Computed values

With r2SCAN meta-GGA, we obtain for a Ga atom (with a share of the trapped electrons; neighbours O at 1.85, 1.87 and 1.90 Å; nearest metal In at 2.65 Å; 1.79 Å from the defect) at an O vacancy (charge 0; the missing O was bonded to 3 In and 1 Ga; nearest metals In at 1.7 Å, Ga at 1.8 Å, In at 2.4 Å, In at 2.6 Å and Zn at 3.3 Å) in a-InGaZnO$_4$ (low density, 5.53 g/cc) (remark: such values missed their lab check; a learned potential made the glass) a C_Q(⁷¹Ga) of 9.5 MHz and an EFG tensor asymmetry of 0.75.